Simulation summary

- LaTeO₄Cl (space group C2/m): DFT-HSE06 theoretical Eg 3.74 eV
- MgCr₂F₁₂ (space group P1̄): DFT-HSE06 theoretical Eg 2.68 eV